Task: estimate the r2SCAN ΔSCF on r2SCAN+rVV10 geometries result for an S atom (bonded to 2 Ni and 2 Al of the surface) of reacted SF4 (split into S (on Al and Ni), 2 × F (on Al and Ni) and 2 × F (on Al)) on bare (110) face of NiAl (coverage 1.08 per nm²) (remark: not checked against measurements; other products may be lower).
Answer: S 2p3/2 binding energy shift relative to S bonded to 4 F in gas-phase SF4, with the work function of the adsorbate-free surface added -11.22 eV, initial-state (IS) shift of the S 2p3/2 core-electron binding energy from that of S attached to 4 F in gaseous SF4, corrected by adding the adsorbate-free surface's work function -6.66 eV and relaxation contribution to the S 2p3/2 chemical shift relative to S bonded to 4 F in the free SF4 molecule, after addition of the adsorbate-free substrate's work function -4.56 eV

Q: What does r2SCAN ΔSCF on r2SCAN+rVV10 geometries give for an S atom (bonded to H and C, and to Hf of the surface; donating an H bond to O) of intact adsorbed MeSH on hydroxylated monoclinic HfO2(-111) surface (2.3 terminal OH/nm², 2.3 bridging OH/nm²) (coverage 0.76 per nm²) (remark: not checked against measurements)?
A: The core-level S 2p3/2 binding-energy shift (relative to S bonded to H and C in gaseous MeSH) is -1.05 eV, the initial-state part of the S 2p3/2 shift (relative to S bonded to H and C in gaseous MeSH) is 0.67 eV and the final-state (screening) part of the S 2p3/2 shift (relative to S bonded to H and C in gaseous MeSH) is -1.72 eV.

Task: estimate the r2SCAN ΔSCF on r2SCAN+rVV10 geometries result for an S atom (bonded to H and C, and to Ir of the surface) of intact adsorbed BuSH on uncovered (111) face of iridium (coverage 0.98 per nm²) (remark: not checked against measurements).
Answer: core-level S 2p3/2 binding-energy shift (relative to S bonded to H and C in gaseous BuSH, after adding the adsorbate-free surface's work function) 0.11 eV, initial-state part of the S 2p3/2 shift (relative to S bonded to H and C in gaseous BuSH, after adding the adsorbate-free surface's work function) 3.08 eV and final-state (screening) part of the S 2p3/2 shift (relative to S bonded to H and C in gaseous BuSH, after adding the adsorbate-free surface's work function) -2.97 eV

Task: estimate the r2SCAN ΔSCF on r2SCAN+rVV10 geometries result for an S atom (in CH3S; bonded to C, and to Zr of the surface; accepting an H bond from O) of reacted MeSH (split into CH3S (on Zr) and H (on O)) on (-111)-oriented monoclinic ZrO2 after surface hydroxylation (4.5 × 10¹⁴ OH/cm² in bridging sites) (coverage 0.75 per nm²) (remark: not checked against measurements; other products may be lower).
Answer: core-level S 2p3/2 binding-energy shift (relative to S bonded to H and C in gaseous MeSH) -3.46 eV, initial-state part of the S 2p3/2 shift (relative to S bonded to H and C in gaseous MeSH) -1.26 eV and final-state (screening) part of the S 2p3/2 shift (relative to S bonded to H and C in gaseous MeSH) -2.20 eV

Q: What does PBEsol ΔSCF on r2SCAN+rVV10 geometries give for an S atom (bonded to 2 C, and to Ru and Al of the surface) of intact adsorbed thiophene on bare RuAl(110) (coverage 1.00 per nm²) (remark: not checked against measurements; at best metastable, as a reacted form is lower)?
A: The core-level S 2p3/2 binding-energy shift (relative to S bonded to 2 C in gaseous thiophene, after adding the adsorbate-free surface's work function) is -1.91 eV.

Task: estimate the RPBE ΔSCF on r2SCAN+rVV10 geometries result for an S atom (in CH3S; bonded to C, and to 3 Mo of the surface) of reacted MeSH (split into CH3S (on Mo) and H (on Mo)) on bare Mo(110) (coverage 0.89 per nm²) (remark: not checked against measurements; other products may be lower).
Answer: core-level S 2p3/2 binding-energy shift (relative to S bonded to H and C in gaseous MeSH, after adding the adsorbate-free surface's work function) -2.13 eV

Task: estimate the RPBE ΔSCF on r2SCAN+rVV10 geometries result for an S atom (bonded to 4 W of the surface) of reacted H2S (split into S (on W) and 2 × H (on W)) on uncovered (110) face of tungsten (coverage 0.88 per nm²) (remark: not checked against measurements; other products may be lower).
Answer: S 2p3/2 binding energy shift relative to S bonded to 2 H in gas-phase H2S, with the work function of the adsorbate-free surface added -3.58 eV

Task: estimate the r2SCAN ΔSCF on r2SCAN+rVV10 geometries result for an S atom (in C2H5S; bonded to C, and to 2 Si of the surface) of reacted EtSH (split into C2H5S (on Si) and H (on Si)) on clean NiSi(010) (Pnma setting, b the shortest axis) (coverage 0.89 per nm²) (remark: not checked against measurements; the thin slab distorts; the surface is metastable, as it has a lower form; other products may be lower).
Answer: core-level S 2p3/2 binding-energy shift (relative to S bonded to H and C in gaseous EtSH, after adding the adsorbate-free surface's work function) -1.66 eV, initial-state part of the S 2p3/2 shift (relative to S bonded to H and C in gaseous EtSH, after adding the adsorbate-free surface's work function) 1.86 eV and final-state (screening) part of the S 2p3/2 shift (relative to S bonded to H and C in gaseous EtSH, after adding the adsorbate-free surface's work function) -3.52 eV

Task: estimate the PBEsol ΔSCF on r2SCAN+rVV10 geometries result for an S atom (bonded to 2 O, and to 2 Rh of the surface) of intact adsorbed SO2 on uncovered (111) face of rhodium (coverage 1.01 per nm²) (remark: not checked against measurements).
Answer: S 2p3/2 binding energy shift relative to S bonded to 2 O in gas-phase SO2, with the work function of the adsorbate-free surface added -4.30 eV

Q: What does r2SCAN ΔSCF on r2SCAN+rVV10 geometries give for an S atom (bonded to H and C, and to Al of the surface) of intact adsorbed EtSH on bare AlN(10-10) (coverage 1.08 per nm²) (remark: not checked against measurements; at best metastable, as a reacted form is lower)?
A: The S 2p3/2 core-level shift (CLS) referenced to S bonded to H and C in gas-phase C2H5SH is 0.23 eV, the initial-state part of the S 2p3/2 shift (relative to S bonded to H and C in gaseous EtSH) is 1.93 eV and the final-state (screening) part of the S 2p3/2 shift (relative to S bonded to H and C in gaseous EtSH) is -1.70 eV.

Q: What does r2SCAN ΔSCF on r2SCAN+rVV10 geometries give for an S atom (bonded to 3 O and C) of intact adsorbed MeSO3H on non-crystalline Al2O3 carrying 7.2 OH per nm² of surface (coverage 0.90 per nm²) (remark: not checked against measurements; one small patch, and a learned potential made the glass; the surface is metastable, as it has a lower form; at best metastable, as a reacted form is lower)?
A: The S 2p3/2 binding energy shift with respect to S bound to 3 O and one C in gaseous methanesulfonic acid is -0.52 eV, the initial-state part of the S 2p3/2 shift (relative to S bonded to 3 O and C in gaseous MeSO3H) is 0.46 eV and the final-state (screening) part of the S 2p3/2 shift (relative to S bonded to 3 O and C in gaseous MeSO3H) is -0.98 eV.

Q: What does HSE06 ΔSCF on r2SCAN+rVV10 geometries give for an S atom (in ClOS; bonded to O and Cl) of reacted SOCl2 (split into ClOS (on Si) and Cl (on Ge)) on dimerized (100) surface of Si0.5Ge0.5 with (2×1) periodicity and one hydrogen atom adsorbed on each dimer atom (coverage 0.82 per nm²) (remark: not checked against measurements; one random arrangement of the alloy; other products may be lower; less sure, as electrons probably drifted into a level that the hole pulls down)?
A: The S 2p3/2 core-level shift relative to S bonded to O and 2 Cl in gas-phase SOCl2 is -5.18 eV.

Task: estimate the PBEsol ΔSCF on r2SCAN+rVV10 geometries result for an S atom (bonded to H and C, and to Si of the surface) of intact adsorbed MeSH on dried amorphous SiO2 surface with strained, exposed Si and a free OH density of 1.4 nm⁻² (coverage 0.69 per nm²) (remark: not checked against measurements; one small patch, and a learned potential made the glass; the surface is metastable, as it has a lower form).
Answer: core-level S 2p3/2 binding-energy shift (relative to S bonded to H and C in gaseous MeSH) 1.62 eV

Q: What does RPBE ΔSCF on r2SCAN+rVV10 geometries give for an S atom (bonded to H and C, and to Ti of the surface) of intact adsorbed PhSH on bare (100) face of TiN (coverage 0.86 per nm²) (remark: not checked against measurements)?
A: The core-level S 2p3/2 binding-energy shift (relative to S bonded to H and C in gaseous PhSH, after adding the adsorbate-free surface's work function) is -2.30 eV.

Q: What does r2SCAN ΔSCF on r2SCAN+rVV10 geometries give for an S atom (in F3S; bonded to 3 F, and to 2 Ru of the surface) of reacted SF4 (split into F3S (on Ru) and F (on Ru)) on uncovered (0001) face of ruthenium (coverage 0.99 per nm²) (remark: not checked against measurements; other products may be lower)?
A: The S 2p3/2 binding energy shift relative to S bonded to 4 F in gas-phase SF4, with the work function of the adsorbate-free surface added is -6.33 eV, the initial-state (IS) shift of the S 2p3/2 core-electron binding energy from that of S attached to 4 F in gaseous SF4, corrected by adding the adsorbate-free surface's work function is -1.54 eV and the relaxation contribution to the S 2p3/2 chemical shift relative to S bonded to 4 F in the free SF4 molecule, after addition of the adsorbate-free substrate's work function is -4.79 eV.

Task: estimate the r2SCAN ΔSCF on r2SCAN+rVV10 geometries result for an S atom (in SH; bonded to H, and to Zn of the surface; accepting an H bond from O) of reacted H2S (split into SH (on Zn) and H (on O)) on hydroxylated w-ZnO(0001) with a bridging OH coverage of 5.6 nm⁻² (coverage 0.92 per nm²) (remark: not checked against measurements; the slab has an unscreened polarization field; other products may be lower).
Answer: S 2p3/2 chemical shift referenced to the sulfur atom bonded to 2 H in the free H2S molecule -4.90 eV, initial-state contribution to the sulfur 2p3/2 chemical shift from sulfur with 2 bonded hydrogen neighbours in H2S vapour -2.45 eV and S 2p3/2 final-state shift (screening part only) vs. S bonded to 2 H in H2S(g) -2.45 eV

Task: estimate the PBEsol ΔSCF on r2SCAN+rVV10 geometries result for an S atom (bonded to H and C, and to Si of the surface) of intact adsorbed EtSH on pristine p(2×2)-reconstructed Si(100) with buckled dimers (coverage 0.85 per nm²) (remark: not checked against measurements; at best metastable, as a reacted form is lower).
Answer: S 2p3/2 core-level shift (CLS) referenced to S bonded to H and C in gas-phase C2H5SH -0.10 eV

Q: What does r2SCAN ΔSCF on r2SCAN+rVV10 geometries give for an S atom (in C2H5S; bonded to C, and to La of the surface; accepting 4 H bonds from O) of reacted EtSH (split into C2H5S (on La) and H (on O)) on La2O3(0001) (hexagonal, hydroxylated, 10.0 OH/nm²) (coverage 0.83 per nm²) (remark: not checked against measurements; one of several forms of this termination; the surface is metastable, as it has a lower form; other products may be lower; a little less sure, as it converged slowly)?
A: The S 2p3/2 core-level shift (CLS) referenced to S bonded to H and C in gas-phase C2H5SH is -4.33 eV and the final-state (screening) part of the S 2p3/2 shift (relative to S bonded to H and C in gaseous EtSH) is -1.92 eV.

Q: What does HSE06 ΔSCF on r2SCAN+rVV10 geometries give for an S atom (in C2H5S; bonded to C, and to 2 Ga of the surface) of reacted EtSH (split into C2H5S (on Ga) and H (on O)) on clean β-Ga2O3(010) surface (coverage 0.73 per nm²) (remark: not checked against measurements; the surface is metastable, as it has a lower form; other products may be lower)?
A: The S 2p3/2 core-level shift (CLS) referenced to S bonded to H and C in gas-phase C2H5SH is -0.53 eV.

Task: estimate the r2SCAN ΔSCF on r2SCAN+rVV10 geometries result for an S atom (bonded to 2 C, and to Ti of the surface) of intact adsorbed thiophene on clean (001)-oriented C54 TiSi2 surface (coverage 0.64 per nm²) (remark: not checked against measurements; the thin slab distorts; the surface is metastable, as it has a lower form).
Answer: core-level S 2p3/2 binding-energy shift (relative to S bonded to 2 C in gaseous thiophene, after adding the adsorbate-free surface's work function) -2.77 eV, initial-state part of the S 2p3/2 shift (relative to S bonded to 2 C in gaseous thiophene, after adding the adsorbate-free surface's work function) 0.19 eV and final-state (screening) part of the S 2p3/2 shift (relative to S bonded to 2 C in gaseous thiophene, after adding the adsorbate-free surface's work function) -2.96 eV

Q: What does r2SCAN ΔSCF on r2SCAN+rVV10 geometries give for an S atom (in SH; bonded to H, and to 2 Ta of the surface) of reacted H2S (split into SH (on Ta) and H (on Ta)) on clean, distorted cubic TaN(100) surface (coverage 0.65 per nm²) (remark: not checked against measurements; the thin slab distorts; the surface is metastable, as it has a lower form; the slab is probably too thin, so it may be 0.4 eV off; other products may be lower)?
A: The S 2p3/2 binding energy shift relative to S bonded to 2 H in gas-phase H2S, with the work function of the adsorbate-free surface added is -4.32 eV, the initial-state (IS) shift of the S 2p3/2 core-electron binding energy from that of S attached to 2 H in gaseous H2S, corrected by adding the adsorbate-free surface's work function is -0.75 eV and the relaxation contribution to the S 2p3/2 chemical shift relative to S bonded to 2 H in the free H2S molecule, after addition of the adsorbate-free substrate's work function is -3.57 eV.

Q: What does HSE06 ΔSCF on r2SCAN+rVV10 geometries give for an S atom (in SH; bonded to H, and to Ga of the surface) of reacted H2S (split into SH (on Ga) and H (on N)) on bare (10-10) face of GaN (coverage 1.01 per nm²) (remark: not checked against measurements; other products may be lower)?
A: The S 2p3/2 chemical shift referenced to the sulfur atom bonded to 2 H in the free H2S molecule is -3.26 eV.

Task: estimate the PBEsol ΔSCF on r2SCAN+rVV10 geometries result for an S atom (in C2H5S; bonded to C, and to Ti of the surface; accepting an H bond from O) of the adsorbed product of the step OH* + EtSH → SEt* + H2O on hydroxylated anatase TiO2(001), with 4.7 terminal OH per nm² (coverage 0.78 per nm²) (remark: not checked against measurements; the real surface's full reconstruction is left out; the product may have lower forms).
Answer: S 2p3/2 core-level shift (CLS) referenced to S bonded to H and C in gas-phase C2H5SH -2.08 eV

Q: What does RPBE ΔSCF on r2SCAN+rVV10 geometries give for an S atom (bonded to 3 Cu of the surface) of adsorbed atomic S on uncovered (111) face of copper (coverage 1.14 per nm²) (remark: not checked against measurements)?
A: The S 2p3/2 binding energy shift relative to S bonded to 2 H in gas-phase H2S, with the work function of the adsorbate-free surface added is -4.80 eV.

Q: What does r2SCAN ΔSCF on r2SCAN+rVV10 geometries give for an S atom (bonded to 2 H, and to Si of the surface) of intact adsorbed H2S on clean β-Si3N4(0001) surface (coverage 0.67 per nm²) (remark: not checked against measurements; the surface is metastable, as it has a lower form; at best metastable, as a reacted form is lower)?
A: The S 2p3/2 chemical shift referenced to the sulfur atom bonded to 2 H in the free H2S molecule is 0.73 eV, the initial-state contribution to the sulfur 2p3/2 chemical shift from sulfur with 2 bonded hydrogen neighbours in H2S vapour is 2.76 eV and the S 2p3/2 final-state shift (screening part only) vs. S bonded to 2 H in H2S(g) is -2.03 eV.

Q: What does r2SCAN ΔSCF on r2SCAN+rVV10 geometries give for an S atom (bonded to 2 O, and to Co of the surface) of intact adsorbed SO2 on CoSi2(111) (bare, Si-Co-Si termination) (coverage 0.91 per nm²) (remark: not checked against measurements)?
A: The S 2p3/2 binding energy shift relative to S bonded to 2 O in gas-phase SO2, with the work function of the adsorbate-free surface added is -4.51 eV, the initial-state (IS) shift of the S 2p3/2 core-electron binding energy from that of S attached to 2 O in gaseous SO2, corrected by adding the adsorbate-free surface's work function is -0.29 eV and the relaxation contribution to the S 2p3/2 chemical shift relative to S bonded to 2 O in the free SO2 molecule, after addition of the adsorbate-free substrate's work function is -4.22 eV.

Task: estimate the PBEsol ΔSCF on r2SCAN+rVV10 geometries result for an S atom (in CH3O3S; bonded to 3 O and C) of the adsorbed product of the step OH* + MeSO3H → O3SMe* + H2O on hydroxylated MgO(111), with 13.1 bridging OH per nm² (coverage 1.09 per nm²) (remark: not checked against measurements; the product may have lower forms).
Answer: S 2p3/2 binding energy shift with respect to S bound to 3 O and one C in gaseous methanesulfonic acid -3.21 eV